| Formula | Theory | Energy difference ΔE with respect to the starting configuration [eV] |
|---|---|---|
| Si: silicon with 1 B and 2 Sb added, and 2 Si removed, structure 15f95d | DFT (r2SCAN) | -0.74 |